Calculated properties

Compound, Space group, System, Theory, Computed widest gap near the Fermi level [eV], Computed gap between filled and empty levels [eV]
Pb3SSe2, Immm, "neutral S interstitial, 30-atom cell", PBE, 0.429, 0.429